{"compound": "Mg3ZnGe2O8", "space_group": "Cm", "method": "GGA-PBEsol", "remark": "doubtful: the cell and its end members may not have kept one structure", "energy of mixing from Mg2GeO4 and Zn2GeO4 in the Cmc21 structure [meV/atom]": 1.650}
{"compound": "BaZnSnSi2", "space_group": "I-4m2", "method": "r²SCAN", "volume [Å³/atom]": 23.5}